We ran DFT-PBEsol on LaY (space group P4/mmm) (remark: doubtful: the cell and its end members may not have kept one structure) and found that its energy of mixing from La and Y in the Fm-3m structure is 4.247 meV/atom.